DFT results

| Crystal | Symmetry | System | Method | Remark | e²qQ/h for ⁶⁹Ga [MHz] | Atomic spin population (Voronoi partitioning) [electrons] |
|---|---|---|---|---|---|---|
| wurtzite GaN | P63mc | Mn on Ga's site next to a vacancy of Ga, charge 0, spin 5/2, about Cs symmetry, nucleus: Ga with 4 N at 1.93 to 1.95 Å, 3.16 Å from the atom with the most spin, mean of 2 alike | DD-PBE0 on HSE06 geometries | may be spin-contaminated | 14.4 | 0.014 |